Simulation summary

* orthorhombic caesium praseodymium sulfate (CsPr(SO₄)₂) (space group Pnna, orthorhombic): r²SCAN electron density of states mass 6.8 m_e, effective density of conduction states at 300 K 4.5e+20 per cm³, distance to the next conduction band 0.00 eV, hole mass 5.1 m_e, hole density of states mass 7.1 m_e, effective density of valence states at 300 K 4.8e+20 per cm³
* triclinic PtC₈H₁₂S₄ (space group P1̄, triclinic): r2SCAN+rVV10 electron density of states mass 2.9 m_e, effective density of conduction states at 300 K 1.3e+20 per cm³, distance to the next conduction band 2.28 eV, hole mass 0.91 m_e, hole density of states mass 1.1 m_e, effective density of valence states at 300 K 2.9e+19 per cm³
* C13H13N3O (space group Pc): r2SCAN+rVV10 electron density of states mass 11 m_e, effective density of conduction states at 300 K 9.5e+20 per cm³, distance to the next conduction band 0.00 eV, hole mass 22 m_e, hole density of states mass 19 m_e, effective density of valence states at 300 K 2.1e+21 per cm³
* KCuPaS3 (space group Cmcm): r²SCAN electron density of states mass 8.8 m_e, effective density of conduction states at 300 K 6.5e+20 per cm³, distance to the next conduction band of its spin 0.00 eV, hole mass 45 m_e, hole density of states mass 24 m_e, effective density of valence states at 300 K 2.9e+21 per cm³